First-principles data

Within DFT (r2SCAN), the Zr_Hf–V_Hf complex in HfO2 in #29 (remark: Zr_Hf–v_Hf(0) has rearranged away from the named sites; the host may rearrange around Zr_Hf–v_Hf(0); Zr_Hf–v_Hf can rearrange into a lower defect; v_Hf(0) can rearrange into a lower defect; the host may rearrange around v_Hf(0); v_Hf can rearrange into a lower defect) is found to have a binding energy (Zr_Hf (q = 0) + V_Hf (q = 0) ⇌ (Zr_Hf–V_Hf) (q = 0), isolated defects minus complex) of 0.05 eV.